vdW-DF-cx predicts that CoPt2Ni8 intermetallic [C2/m] (+1% biaxial strain in the (010) plane) has a DOS near EF (about ±0.4 eV) of 1.418 states/eV per atom, a spin polarisation in the vicinity of the Fermi level of -55.95 % and a largest atomic spin magnetic moment of 1.791 μ_B. GGA-PBEsol gives Mn2Ir5Rh5 [Pmmm] (+4.5% shear strain between [010] and [100]) a DOS near EF (about ±0.4 eV) of 1.042 states/eV per atom, a spin polarisation in the vicinity of the Fermi level of 21.91 %, a largest atomic spin magnetic moment of 2.552 μ_B, an energy difference ΔE with respect to the unstrained lattice of 20.17 meV/atom and a shear stress component of 10.51 GPa. r²SCAN gives HfReSe3Te [Pm] a DOS near EF (about ±0.4 eV) of 0.543 states/eV per atom. HISS+SOC gives Ag2CuAl9 intermetallic [C2/m] a DOS near EF (about ±0.4 eV) of 0.254 states/eV per atom. r²SCAN predicts that BaSrCo4P8 (barium strontium cobalt phosphide) [P4/mmm] (+3% biaxial strain in the (001) plane, other dimensions held) has a DOS near EF (about ±0.4 eV) of 0.553 states/eV per atom and an average in-plane stress (tensile positive) of 6.983 GPa. r2SCAN-L gives Ti6O (titanium oxide) [P-31c] (+2% biaxial strain in the (0001) plane) a DOS near EF (about ±0.4 eV) of 0.870 states/eV per atom. DFT-LDA predicts that TiCoPtAl [P4222] has a DOS near EF (about ±0.4 eV) of 0.929 states/eV per atom. HSE predicts that Ta2MoWSi2C6 [Cm] (+2.4% biaxial strain in the (001) plane, other dimensions held) has a DOS near EF (about ±0.4 eV) of 0.274 states/eV per atom, an energy difference ΔE with respect to the unstrained lattice of 23.39 meV/atom and an average in-plane stress (tensile positive) of 12.03 GPa. GGA-PBEsol gives TiVRh intermetallic [P2/c] (-1.5% biaxial strain in the (001) plane) a DOS near EF (about ±0.4 eV) of 1.018 states/eV per atom, an energy difference ΔE with respect to the unstrained lattice of 5.605 meV/atom and an average in-plane stress (tensile positive) of -4.351 GPa. MS0 predicts that Zr3As4 (zirconium arsenide) [I-43d] has a DOS near EF (about ±0.4 eV) of 0.223 states/eV per atom. GGA-PBEsol gives FeCo3 intermetallic [P4/mmm] (remark: not the ground state) a DOS near EF (about ±0.4 eV) of 1.595 states/eV per atom, a spin polarisation in the vicinity of the Fermi level of -10.71 %, a largest atomic spin magnetic moment of 2.391 μ_B, a magnetocrystalline anisotropy per atom (positive favours an easy axis over an easy plane) of -0.036 meV/atom, a Ku of -0.557 MJ/m³ and an orbital moment of the most magnetic element of 0.058 μ_B. rev-vdW-DF2 predicts that W2MoReSe8 (tungsten molybdenum rhenium selenide) [Imm2] (+1% biaxial strain in the (010) plane) has a DOS near EF (about ±0.4 eV) of 0.240 states/eV per atom, an energy difference ΔE with respect to the unstrained lattice of 2.289 meV/atom and an average in-plane stress (tensile positive) of 1.757 GPa. r²SCAN gives Au8AgSn2 [C2/m] (-1% uniaxial strain along [100]) a DOS near EF (about ±0.4 eV) of 0.277 states/eV per atom. GGA-PBEsol gives Fe3B (iron boride) [I-42m] a DOS near EF (about ±0.4 eV) of 0.913 states/eV per atom, a spin polarisation in the vicinity of the Fermi level of 2.03 % and a largest atomic spin magnetic moment of 1.837 μ_B. rev-vdW-DF2 gives Pd4S (palladium sulfide) [P-421c] a DOS near EF (about ±0.4 eV) of 0.609 states/eV per atom. SCAN gives ordered W0.75Mo0.25Mn2 [P3m1] a DOS near EF (about ±0.4 eV) of 1.183 states/eV per atom.